DFT results

the gas-phase reaction TeH(nPr) → TeH + nPr
functional: ωB97M(2)//PBE0-D3(BJ)
remark: spin-orbit coupling is treated only roughly
bond dissociation enthalpy at 298 K: 221.3 kJ mol⁻¹

gas-phase reaction MoFCl4 → MoCl4 + F
functional: PBE0-D3(BJ)
bond dissociation enthalpy at 298 K: 314.2 kJ mol⁻¹
reaction entropy ΔS_r (298 K, 1 bar): 134 J/(mol K)

the gas-phase reaction SnMe3(OiPr) → SnMe2(OiPr) + Me
functional: ωB97M-V//PBE0-D3(BJ)
bond dissociation enthalpy at 298 K: 289.1 kJ mol⁻¹
G(products) − G(reactants) at 298 K and 1 bar: 241 kJ mol⁻¹
G(products) − G(reactants) at 500 K and 1 bar: 208 kJ mol⁻¹
G(products) − G(reactants) at 700 K and 1 bar: 175 kJ mol⁻¹

gas-phase reaction AsF3 → AsF2 + F
functional: PBE0-D3(BJ)
bond dissociation enthalpy at 298 K: 471.8 kJ mol⁻¹
reaction entropy ΔS_r (298 K, 1 bar): 146 J/(mol K)